Calculated properties

[PET-OMat-S (machine-learned potential)] Gd3C (Immm): lowest zone-center optical phonon frequency (negative if imaginary) = 80.58 cm⁻¹
[DFT-PBEsol] Zr3LaN4 (Cmmm): lowest zone-center optical phonon frequency (negative if imaginary) = 107.2 cm⁻¹, EPC constant λ = 0.614, electronic mean free path ℓ at 300 K = 5.798 nm
[EAM (force field)] Pt5PdCo2 (I4/mmm): lowest zone-center optical phonon frequency (negative if imaginary) = 68.29 cm⁻¹
[DFT-HSE06] B19 TiPd (Pmma), +1.2% biaxial strain in the (100) plane: lowest zone-center optical phonon frequency (negative if imaginary) = 78.84 cm⁻¹
[DFT-HSE06] OsNbP (F-43m): lowest zone-center optical phonon frequency (negative if imaginary) = 242.7 cm⁻¹
[r2SCAN+rVV10] PbSnGe2Te6 (P312), (0001)-plane biaxial strain: +1%: lowest zone-center optical phonon frequency (negative if imaginary) = 25.06 cm⁻¹
[PET-OMat-S (machine-learned potential)] SnV4N2O (P-6m2): lowest zone-center optical phonon frequency (negative if imaginary) = 89.85 cm⁻¹
[PET-OMAD-S (machine-learned potential)] SnAlCuSe4 (I-4), +2% equibiaxial strain in (001), other strain components zero: lowest zone-center optical phonon frequency (negative if imaginary) = 64.77 cm⁻¹
[DFT-r2SCAN] Cd2Zn2SeS3 (P1): lowest zone-center optical phonon frequency (negative if imaginary) = 47.70 cm⁻¹
[DFT-r2SCAN] Ta2BaSe6 (P-31m): lowest zone-center optical phonon frequency (negative if imaginary) = -59.03 cm⁻¹
[DFT-r2SCAN] GaNi2Nb (Fm-3m), lattice parameters set to VNi2Ga values: lowest zone-center optical phonon frequency (negative if imaginary) = 172.8 cm⁻¹
[MACE-MPA-0 (machine-learned potential)] TiRhCu (C2/c), +3% biaxial strain in the (010) plane: lowest zone-center optical phonon frequency (negative if imaginary) = 58.19 cm⁻¹
[DFT-r2SCAN] Ca3SeC3 (P-6m2), -2.25% strain along the [0001] axis, no transverse cell relaxation: lowest zone-center optical phonon frequency (negative if imaginary) = 88.41 cm⁻¹
[DFT (LDA)] InHg2AgS4 (I-42m), +3% [001] uniaxial strain: lowest zone-center optical phonon frequency (negative if imaginary) = 20.79 cm⁻¹
[DFT-r2SCAN] AlGa4AgS8 (P-42m), lattice parameters set to AgGa4AlSe8 values: lowest zone-center optical phonon frequency (negative if imaginary) = 39.89 cm⁻¹
[PET-OMAD-S (machine-learned potential)] TiSe2 (Pbcn): lowest zone-center optical phonon frequency (negative if imaginary) = 65.42 cm⁻¹
[DFT-r2SCAN] Rb3At2IBr3Cl3 (Cm): lowest zone-center optical phonon frequency (negative if imaginary) = 29.08 cm⁻¹, orientationally averaged electronic relative permittivity ε_r,∞ = 3.374, n_∞ (orientational average) = 1.837
[PET-OMat-S (machine-learned potential)] C16 NiZr2: lowest zone-center optical phonon frequency (negative if imaginary) = 103.0 cm⁻¹
[MACE-MPA-0 (machine-learned potential)] CuV5 (Cmmm): lowest zone-center optical phonon frequency (negative if imaginary) = 127.8 cm⁻¹
[DFT-PBEsol] Rh2LaSi2N (I4/mmm): lowest zone-center optical phonon frequency (negative if imaginary) = 107.1 cm⁻¹, phonon-induced electrical resistivity parallel to the basal plane at 300 K = 29.26 μΩ-cm, phonon-limited resistivity along the c axis at 300 K = 25.82 μΩ-cm, EPC constant λ = 0.513, electronic mean free path ℓ at 300 K = 6.568 nm
[Stillinger-Weber (force field)] Zn5Cd2Se7 (R3m): lowest zone-center optical phonon frequency (negative if imaginary) = 29.14 cm⁻¹
[DFT-r2SCAN] Mo6Ta (R-3m), (0001)-plane biaxial strain: -2%: lowest zone-center optical phonon frequency (negative if imaginary) = 157.7 cm⁻¹
[DFT-PBEsol] InZnIrBa (R3m): lowest zone-center optical phonon frequency (negative if imaginary) = 64.11 cm⁻¹, phonon-induced electrical resistivity parallel to the basal plane at 300 K = 38.81 μΩ-cm, phonon-limited resistivity along the c axis at 300 K = 95.40 μΩ-cm, EPC constant λ = 0.553, electronic mean free path ℓ at 300 K = 4.561 nm
[DFT-HSE06] Ir7Cd (Fm-3m): lowest zone-center optical phonon frequency (negative if imaginary) = 74.18 cm⁻¹